{"formula": "silicon", "case": "defect pair of gold at a substitutional site and indium at a substitutional site, charge -1, spin 1/2, about Cs symmetry, nucleus: Si with 3 Si at 2.33 to 2.36 Å and 1 In at 2.54 Å, 4.57 Å from the atom with the most spin, mean of 2 alike", "xc": "r²SCAN on HSE06 geometries", "remark": "the isotropic part lacks core polarization", "²⁹Si isotropic hyperfine coupling constant [MHz]": -12.7, "A_dip(²⁹Si) (A∥ = A_iso + 2A_dip) [MHz]": -4.10}
{"formula": "4H-SiC", "sg": "P63mc", "case": "Si on C's site next to Ti on Si's site, 4H polytype, charge +1, spin 1/2, on the quasi-cubic site of C and the quasi-cubic site of Si, about C3v symmetry, nucleus: Si with 4 C at 1.88 to 2.00 Å, 6.66 Å from the atom with the most spin", "xc": "HSE06 hybrid DFT", "remark": "the isotropic part lacks core polarization", "²⁹Si isotropic hyperfine coupling constant [MHz]": -16.9, "A_dip(²⁹Si) (A∥ = A_iso + 2A_dip) [MHz]": -2.69}
{"formula": "hafnium silicate", "sg": "I41/amd, no. 141", "case": "defect pair of lanthanum on the hafnium site and an oxygen vacancy, charge 0, spin 1/2, about Cs symmetry, nucleus: Si with 3 O at 1.61 to 1.62 Å, with the most spin", "xc": "HSE06 hybrid DFT", "remark": "this charge is never the stable one; the isotropic part lacks core polarization", "²⁹Si isotropic hyperfine coupling constant [MHz]": -543, "A_dip(²⁹Si) (A∥ = A_iso + 2A_dip) [MHz]": -43.8}
{"formula": "α-quartz silica", "case": "defect pair of hafnium on the silicon site and magnesium on the silicon site, charge -1, spin 1/2, about C1 symmetry, nucleus: Si with 4 O at 1.58 to 1.62 Å, 4.99 Å from the atom with the most spin", "xc": "HSE06 hybrid DFT", "remark": "HSE06, which gave the structure, may spread the hole too far; the isotropic part lacks core polarization", "²⁹Si isotropic hyperfine coupling constant [MHz]": -0.64, "A_dip(²⁹Si) (A∥ = A_iso + 2A_dip) [MHz]": -0.23}
{"formula": "zinc-blende SiGe", "sg": "F-43m, no. 216", "case": "nickel on the silicon site, an ordered alloy, charge -1, spin 1/2, about Cs symmetry, nucleus: Si with 4 Ge at 2.39 to 2.41 Å, 3.94 Å from the atom with the most spin, mean of 2 alike", "xc": "HSE06 hybrid DFT", "remark": "not the lowest state that a search found; not HSE06's ground state; the isotropic part lacks core polarization", "²⁹Si isotropic hyperfine coupling constant [MHz]": -27.7, "A_dip(²⁹Si) (A∥ = A_iso + 2A_dip) [MHz]": -3.03}
{"formula": "β-Si3N4", "sg": "P63/m", "case": "B on Si's site next to Ti on Si's site, charge 0, spin 1/2, about Cs symmetry, nucleus: Si with 4 N at 1.73 to 1.76 Å, 3.21 Å from the atom with the most spin, mean of 2 alike", "xc": "HSE06 hybrid DFT", "remark": "the isotropic part lacks core polarization", "²⁹Si isotropic hyperfine coupling constant [MHz]": 4.87, "A_dip(²⁹Si) (A∥ = A_iso + 2A_dip) [MHz]": -0.56}
{"formula": "zircon (ZrSiO4)", "case": "defect pair of nitrogen on the oxygen site and phosphorus on the silicon site, charge -1, spin 1/2, about C1 symmetry, nucleus: Si with 4 O at 1.61 to 1.63 Å, 3.68 Å from the atom with the most spin", "xc": "PBEsol on HSE06 geometries", "remark": "this charge is never the stable one; the isotropic part lacks core polarization", "²⁹Si isotropic hyperfine coupling constant [MHz]": -0.30, "A_dip(²⁹Si) (A∥ = A_iso + 2A_dip) [MHz]": -0.56}